Computed values

gas-phase ligand exchange MoHCp(CO)3 + AlCl3 → MoHCl(CO)3 + AlCpCl2 by ωB97X-D3(BJ) → transition-state entropy at 298 K and 1 bar (relative to the separated reactants, singlet path, step 1 of 2) -182.2 J/(mol K), zero-point contribution to the transition-state enthalpy (relative to the separated reactants, singlet path, step 1 of 2) 0.4 kJ/mol
the gas-phase protolysis SiCl(NH2)3 + NH3 → Si(NH2)4 + HCl by ωB97X-D3(BJ) → transition-state entropy at 298 K and 1 bar (relative to the separated reactants, singlet path, step 2 of 2) -161.1 J/(mol K), zero-point contribution to the transition-state enthalpy (relative to the separated reactants, singlet path, step 2 of 2) -1.1 kJ/mol
Ta(OH)3Br2 + H2O → Ta(OH)4Br + HBr (gas-phase protonolysis) by ωB97X-D3(BJ) → transition-state entropy at 298 K and 1 bar (relative to the separated reactants, singlet path, step 1 of 2) -160.3 J/(mol K), zero-point contribution to the transition-state enthalpy (relative to the separated reactants, singlet path, step 1 of 2) 5.4 kJ/mol
the gas-phase reaction CoCp2 + Si(OCH3)(OSiH3)3 → Co(CH3O)Cp + Si(OSiH3)3(cyclo[CHCHCHCHCH]), second reactant: a molecular model of a methoxy group; surface modeled: silica by ωB97X-D3(BJ) (remark: another of the model's groups binds in the highest saddle, which may lie too low; spin-contaminated) → transition-state entropy at 298 K and 1 bar (relative to the separated reactants, doublet path, step 1 of 2) -256.6 J/(mol K), zero-point contribution to the transition-state enthalpy (relative to the separated reactants, doublet path, step 1 of 2) 10.9 kJ/mol